Within r2SCAN with HSE06 band edges, a P substitutional on B (P(B)) in cubic BAs (F-43m) is found to have an ε(+1/+2) − Ev of 0.90 eV, an Ec − ε(+1/+2) of 0.93 eV, an ε(0/+1) − Ev of 1.36 eV and an Ec − ε(0/+1) of 0.47 eV.
Within r2SCAN+rVV10//rev-vdW-DF2, Ru(CO)4 adsorbed on Al-terminated RuAl(100) (remark: the same calculation in rev-vdW-DF2 missed its lab check on binding energies) is found to have a harmonic free energy of adsorption at 10 Pa and 200 °C of -1.79 eV, a harmonic free energy of adsorption at 10 Pa and 300 °C of -1.51 eV and a harmonic free energy of adsorption at 10 Pa and 400 °C of -1.24 eV.
the (31-42) TB in WC (WC type) was studied in RPBE (remark: not checked against measurements), where its grain boundary energy equals 3.540 J m⁻².
Within HSE06-D3(BJ)//r2SCAN+rVV10, the reaction Ge-H* + BCl3 → Ge-Cl* + BHCl2 on Ge(100)-(2×1), with one H on each dimer atom (1.28 nm² cell) (remark: not checked against measurements) is found to have a reaction energy to the adsorbed products, relative to the separated reactants of -0.51 eV, an energy of the separated products relative to the separated reactants of -0.13 eV and an E_des of the gaseous product of 0.38 eV.
Within PBE0-D3(BJ)//ωB97X-D3(BJ), gaseous PdMe (name: methylpalladium) (remark: not checked against measurements) is found to have an IP_vert of 8.09 eV, an adiabatic ionization energy (AIE) of 7.99 eV, an EA_v of 0.99 eV, an AEA of 1.02 eV and a vertical detachment energy of the anion of 1.00 eV.
Within DFT-r2SCAN, an extra In atom in hydrogenated amorphous silicon carbonitride (SiCN:H) with 39% H (mean over cells' lowest sites) (remark: not checked against measurements; the glass is a bond-switching model) is found to have an ε(0/+1) − Ev of 2.26 eV.
O interstitial in amorphous In-Ga-Zn-O (In:Ga:Zn = 2:1:3) was studied in DFT-r2SCAN (remark: a learned potential made the glass; not checked against measurements, and a related check on crystals missed), where its standard deviation over sites of the Fermi level at which charge states 0 and -2 have equal formation energy equals 0.30 eV and its standard deviation across defect sites of the 0/-2 thermodynamic transition level measured from the valence band edge equals 0.27 eV.
Pb on Ga's site in zinc-blende GaAs (F-43m) (charge +1, no free-carrier scattering, 1e20 defects/cm³) was studied in HSE06 (partly with r2SCAN force constants) + T-matrix and Boltzmann transport (remark: the same calculation in r2SCAN missed its lab check on dopants that give free carriers; the defect's scattering is probably a little low; from a small supercell, whose images affect the defect strongly), where its phonon heat conductivity at a temperature of 200 K equals 35.2 W/m-K, its phonon heat conductivity at a temperature of 400 K equals 20.1 W/m-K and its phonon heat conductivity at a temperature of 600 K equals 14.1 W/m-K.
An O atom (bonded to 2 Ga and 1 Zn at 1.83 to 2.02 Å) (the lower in coupling of 2 such) in a-InGaZnO (In:Ga:Zn = 1:3:2) (pristine, quenched model 5) was studied in LAK on r2SCAN geometries (remark: such values missed their lab check; a learned potential made the glass), where its ¹⁷O quadrupolar coupling constant C_Q equals -4.39 MHz.
gaseous SiCl3(NEtMe) (name: trichloro(ethylmethylamino)silane) was studied in B2GP-PLYP-D3(BJ)//ωB97X-D3(BJ) (remark: not checked against measurements), where its IP_vert equals 9.03 eV, its adiabatic ionization energy (AIE) equals 8.45 eV, its AEA equals 0.16 eV and its vertical detachment energy of the anion equals 2.35 eV.
the gas-phase dissociative ionization e⁻ + GaMe2(OH) → GaMe2⁺ + OH + 2 e⁻ was studied in r2SCAN-D4//ωB97X-D3(BJ) (remark: not checked against measurements), where its thermodynamic threshold energy at 0 K equals 10.54 eV.
Within ωB97M-V//ωB97X-D3(BJ), the gas-phase dissociation SeCl(SMe) → SeCl + SMe (remark: not checked against measurements) is found to have a bond dissociation energy at 0 K of 2.39 eV.
Within r2SCAN + dilute-defect thermodynamics, interstitial Al in Al2Ti (Cmmm) (Al-Al dumbbell on Al's site, oriented about ⟨100⟩, with the a axis shorter than b) (remark: not checked against measurements; uses lower magnetic states in which it wasn't relaxed) is found to have an effective defect formation energy E_f,eff from the local Arrhenius slope of concentration at 300 °C, stoichiometric compound of 3.86 eV, an effective defect formation energy E_f,eff from the local Arrhenius slope of concentration at 300 °C, off-stoichiometric with 0.2 at.% excess Al of 3.47 eV and an effective defect formation energy E_f,eff from the local Arrhenius slope of concentration at 300 °C, off-stoichiometric with 0.2 at.% excess Ti of 4.25 eV.
Ta2N (P-3m1) (r2SCAN-optimized geometry) was studied in r2SCAN+SOC, where its average Fermi velocity equals 7.89 ×10⁵ m/s.
Within DFT-HSE06, a P substitutional on N (P(N)) in β-Si3N4 (charge -1, spin 1/2, on the N site with 3 Si at a mean 1.74 Å, about C1 symmetry, nucleus: Si with 4 N at 1.72 to 1.80 Å and 1 Si at 2.45 Å, 2.45 Å from the atom with the most spin) (remark: this charge is never the stable one) is found to have an atomic spin population (Voronoi partitioning) of 0.181 electrons, a net s-electron spin within the atom's projector augmented-wave sphere of 0.005 electrons, a p-orbital spin population in the atom's PAW sphere of 0.042 electrons and an integrated d spin density inside the atomic PAW sphere of 0.035 electrons.
Within ωB97X-D3(BJ), the homogeneous gas reaction MoO2I2 + HI → MoO(OH)I3 (addition route) is found to have a change in entropy from reactants to products at 298 K and 1 bar of -138.4 J/(mol K) and a ΣZPE(products) − ΣZPE(reactants) of 14.7 kJ/mol.
Within ωB97M-V//r2SCAN+rVV10, the reaction Ti(CF3COO)3* + CF3COOH(g) → Ti(CF3COO)4* + H* (on O) at a top Ti atom (originally bonded to 5 O) on pristine rutile TiO2(110) (1.15 nm² surface cell) (remark: not checked against measurements; a state may be metastable; crowded by its periodic images; sensitive to the slab's thickness) is found to have a ligand-uptake reaction energy of -1.13 eV.
Within r2SCAN+rVV10, an F atom (bonded to Si of the surface; one of 2 alike) of reacted F2 (split into 2 × F (on Si)) on H/Si(111) (1 ML, one H on each top Si) (0.87 nm⁻² coverage) (remark: other products may be lower) is found to have a d(F–Si_surf) of 1.62 Å and a height above the topmost non-hydrogen atom of the adsorbate-free surface of 1.7 Å.
Within r2SCAN on HSE06 geometries, interstitial In in zinc-blende InP (F-43m) (charge +2, spin 1/2, about Td symmetry, nucleus: P with 4 In at 2.52 to 2.57 Å, 4.96 Å from the atom with the most spin, mean of 12 alike) (remark: the isotropic part lacks core polarization) is found to have an isotropic component of the phosphorus-31 hyperfine tensor of 9.36 MHz and a dipolar ³¹P hyperfine coupling T (A∥ = A_iso + 2T) of 1.01 MHz.
Within B2GP-PLYP-D3(BJ)//ωB97X-D3(BJ), the reaction MoCl2I(g) + e⁻ → MoCl2⁻(g) + I(g) (remark: not checked against measurements) is found to have a thermodynamic threshold energy at 0 K of 0.41 eV.
Within ωB97M-V//ωB97X-D3(BJ), the gas-phase dissociation GaMe2(OH)⁺ → GaMe2⁺ + OH (remark: not checked against measurements) is found to have a dissociation energy at 0 K of 1.39 eV.
Within ωB97M-V//ωB97X-D3(BJ), cleavage of the Mo(O)H2–O bond in gas-phase MoO2H2 (remark: not checked against measurements; unsure, as CCSD(T) disagrees) is found to have a bond dissociation energy at 0 K of 6.28 eV.
Within rev-vdW-DF2, Cp adsorbed on W(110) is found to have a shortest C–W bond length between adsorbate and surface of 2.22 Å and a longest carbon-carbon bond length in the adsorbate of 1.52 Å.
B at the (11-22)[1-100] symmetric tilt grain boundary of hcp Ru (0.95 nm² per solute atom) was studied in DFT-PBEsol (remark: the same calculation in r2SCAN missed its lab check), where its min E_seg vs. interstitial solute in bulk Ru (E_seg < 0: segregation favored) equals -1.62 eV.
S migration by the interstitial mechanism in TiAl (P4/mmm) (in the fastest direction, along [001]) was studied in r2SCAN + harmonic transition-state theory (remark: not checked against measurements; run without spin, though r2SCAN would give the crystal moments; most of the impurity would be trapped at vacancies, so a measured diffusivity would be lower), where its log10 diffusivity (m²/s, T = 100 °C) equals -32.2, its log10 diffusivity (m²/s, T = 400 °C) equals -20.2, its log10 diffusivity (m²/s, T = 800 °C) equals -14.6, its Arrhenius activation energy Ea of diffusion at 400 °C equals 1.99 eV and its log₁₀[D₀/(m² s⁻¹)] at 400 °C equals -5.3.
Within a collision-limit estimate on ωB97M(2)//PBE0-D3(BJ), the gas-phase reaction GaMe → Ga + Me (remark: not checked against measurements) is found to have a common logarithm of an upper bound on the high-pressure-limit rate constant in s⁻¹ at 200 °C of -13.3, a common logarithm of an upper bound on the high-pressure-limit rate constant in s⁻¹ at 300 °C of -8.2 and a common logarithm of an upper bound on the high-pressure-limit rate constant in s⁻¹ at 400 °C of -4.6.
Within rev-vdW-DF2, an ordered monolayer of the thiol C11H24OS (R-SH → RS* + ½ H2, R = 11-hydroxyundecyl) on pristine (110) facet of Mo (3.58 molecules/nm², 1 per cell) (remark: not checked against measurements) is found to have a per-molecule reaction energy ΔEr (from the uncoated surface and gaseous reactant, ΔEr < 0 favorable) of -3.50 eV, an energy change per unit area on reaction of the gas with the uncoated surface (negative if energy is released) of -12.5 eV/nm² and a bare-substrate work function of 4.82 eV.
Within a collision-limit estimate on r2SCAN-D4//PBE0-D3(BJ), the gas-phase reaction ScF3 → ScF2 + F (remark: not checked against measurements) is found to have a common logarithm of an upper bound on the high-pressure-limit rate constant in s⁻¹ at 200 °C of -55.2, a common logarithm of an upper bound on the high-pressure-limit rate constant in s⁻¹ at 300 °C of -42.6 and a common logarithm of an upper bound on the high-pressure-limit rate constant in s⁻¹ at 400 °C of -33.7.
The etch step (*O)3SiF + HCl(g) → (*O)2SiClF + *OH (HCl breaking the Si-O back bond) on amorphous SiO2 with a surface OH concentration of 4.1 × 10¹⁴ cm⁻² (four-coordinate silicon site, initial bond distances 1.58 Å to fluorine and 1.60, 1.61 and 1.63 Å to oxygen, 1.45 nm² cell) was studied in HSE06-D3(BJ)//r2SCAN+rVV10 (remark: r2SCAN+rVV10 missed its lab check on barriers; one patch of a glass that a learned potential made; one site of one small amorphous model; the reference surface relaxed to a lower form; the surface is metastable, as it has a lower form), where its reaction barrier with respect to the adsorbed reactant equals 1.33 eV, its transition state energy with respect to the separated reactants equals 1.00 eV and its barrier height for the reverse reaction equals 1.74 eV.
An In atom (neighbours O at 2.03, 2.12 and 2.21 Å; nearest metal Ga at 3.00 Å; 3.94 Å from the defect) with the most spin in its sphere at an O vacancy holding one H (charge 0; as H on metal; the missing O was bonded to 3 In and 1 Zn; nearest metals In at 2.1 Å, Zn at 2.3 Å, In at 2.5 Å, In at 2.8 Å and Ga at 3.0 Å) in non-crystalline InGaZnO4 was studied in DFT-r2SCAN (remark: not checked against measurements; a learned potential made the glass; this method's Ga and In couplings were 30 to 70% too small in two measured radicals; the isotropic part lacks core polarization; this form is never the stable one in HSE06), where its a_iso(¹¹⁵In) equals 6518 MHz, its ¹¹⁵In hyperfine interaction along the principal axis of weakest coupling equals 6425 MHz, its second-strongest principal hyperfine coupling to the indium-115 nucleus equals 6429 MHz and its ¹¹⁵In hyperfine coupling tensor principal component (largest in magnitude) equals 6700 MHz.
Within optB88-vdW//rev-vdW-DF2, an adlayer of atomic H on Al/Cu-terminated θ-CuAl2(101) (surface cell area 1.41 nm²) (remark: not checked against measurements; the surface itself rearranges; lies above a mixture of thinner and denser layers in rev-vdW-DF2) is found to have an average formation energy per adsorbate with respect to H2 gas, 10.7 adsorbates/nm² of -0.10 eV and an average formation energy per adsorbate with respect to H2 gas, 12.8 adsorbates/nm² of -0.11 eV.
The C_i–C_i defect pair in Cu (Fm-3m) (supercell, N_sites = 108) was studied in PBEsol on rescaled r2SCAN geometries (remark: not checked against measurements; may not be converged with the k-mesh; only an order of magnitude, with no vibrational entropy), where its log₁₀ K_pair at 100 °C (dilute-limit equilibrium ratio of pair concentration to the product of isolated-solute concentrations, all per host atom) equals 2.2 and its log₁₀ K_pair at 400 °C (dilute-limit equilibrium ratio of pair concentration to the product of isolated-solute concentrations, all per host atom) equals 1.6.